Simulation summary

Compound, Symmetry, Case, Functional, Remark, Result
Fe3Co5, "P3m1, trigonal", "gold on the cobalt site (site 1 of 5), 20% Au", SCAN, doubtful, net spin moment of the cell 15.65 μB
zirconium trisulfide (ZrS3), "P2_1/m, monoclinic", "rhodium on the zirconium site, 1 in 8", rVV10, -, net spin moment of the cell 1 μB; largest spin moment on one atom 0.177 μB
MgSc2MnO6, "R-3, rhombohedral", "sodium on the magnesium site, 1 in 4", LDA, -, net spin moment of the cell 11 μB; largest spin moment on one atom 2.809 μB
NaLaNiWO6, P21/m, "Ca substituting for Na, 1 in 4", r²SCAN, -, net spin moment of the cell 7 μB; largest spin moment on one atom 1.600 μB